rev-vdW-DF2 run on the reaction MoO2Cl2* → MoO2Cl* + Cl* on Mo(110) precovered with 14.3 Zn per nm², 1.12 nm² cell finished: breaking Mo-Cl bond distance at the TS = 3.12 angstrom, absolute value of the transition-state imaginary frequency, frozen slab = 69 1/cm, net charge on the adsorbate at the saddle point (Bader partitioning) = -1.10 e, zero-point energy contribution to the forward activation barrier = -0.01 eV
rev-vdW-DF2 run on the reaction Mo(NH2)Cl2* → Mo(NH2)Cl* + Cl* on Mo/N-terminated β-Mo2N(001) finished: breaking Mo-Cl bond distance at the TS = 3.36 angstrom, absolute value of the transition-state imaginary frequency, frozen slab = 51 1/cm, net charge on the adsorbate at the saddle point (Bader partitioning) = -1.00 e, zero-point energy contribution to the forward activation barrier = -0.01 eV